r²SCAN+rVV10 predicts that the ligand transfer F* + Hhfac → hfac* + HF, which hands hfac to the added Ga atom (originally bonded to 6 F) on GaF3(01-12) with an extra GaF3 formula unit (2.01 nm² slab cell) (remark: not checked against measurements) has a ΔE_min of the bound states found relative to the separated reactants of -1.87 eV. RPBE//r²SCAN+rVV10 predicts that the ligand transfer F* + AlCl(CH3)2 → Cl* + AlF(CH3)2, which hands Cl to a top Ga atom (originally bonded to 3 F and 2 O) on F-terminated β-Ga2O3(010) (11.6 F/nm²) (1.37 nm² slab cell) (remark: not checked against measurements; the surface is metastable, as it has a lower form) has a ΔE_min of the bound states found relative to the separated reactants of -1.46 eV. HSE06-D3(BJ)//r²SCAN+rVV10 gives the ligand transfer F* + AlCl3 → Cl* + AlFCl2, which hands Cl to a top Hf atom (originally bonded to 6 F) on HfF4(100) (1.52 nm² cell) (remark: not checked against measurements) a ΔE_min of the bound states found relative to the separated reactants of -2.01 eV and a reaction energy from the most stable bound state found to the separated products of 2.00 eV. rev-vdW-DF2//r²SCAN+rVV10 predicts that the ligand transfer F* + HI → I* + HF, which hands I to a top In atom (originally bonded to 6 F) on InF3(01-12) (1.17 nm² slab cell) (remark: not checked against measurements) has a ΔE_min of the bound states found relative to the separated reactants of -1.72 eV and a reaction energy from the most stable bound state found to the separated products of 1.06 eV. r²SCAN+rVV10 predicts that the ligand transfer F* + AlH(CH3)2 → H* + AlF(CH3)2, which hands H to a top Al atom (originally bonded to 5 F) on amorphous-phase AlF3 (1.39 nm² slab cell) (remark: not checked against measurements; one site of one small amorphous model) has a ΔE_min of the bound states found relative to the separated reactants of -2.21 eV and a reaction energy from the most stable bound state found to the separated products of 2.07 eV. HSE06-D3(BJ)//r²SCAN+rVV10 gives the ligand transfer F* + HCl → Cl* + HF, which hands Cl to the added Zn atom (originally bonded to 5 F) on ZnF2(110) with an extra ZnF2 formula unit (1.65 nm² slab cell) (remark: not checked against measurements) a ΔE_min of the bound states found relative to the separated reactants of -1.21 eV. r²SCAN+rVV10 predicts that the ligand transfer F* + HCl → Cl* + HF, which hands Cl to a top Zn atom (originally bonded to 4 F and 1 O) on fluorine-passivated wurtzite ZnO(10-10) with 11.9 fluorine atoms per nm² (1.34 nm² slab cell) (remark: not checked against measurements; the surface is metastable, as it has a lower form) has a ΔE_min of the bound states found relative to the separated reactants of -1.11 eV and a reaction energy from the most stable bound state found to the separated products of 0.58 eV. rev-vdW-DF2//r²SCAN+rVV10 gives the ligand transfer F* + SiCl4 → Cl* + SiFCl3, which hands Cl to a top Sc atom (originally bonded to 6 F) on sixfold-coordinated site on ScF3(100) (1.62 nm² slab cell) (remark: not checked against measurements) a ΔE_min of the bound states found relative to the separated reactants of -1.01 eV and a reaction energy from the most stable bound state found to the separated products of 0.66 eV.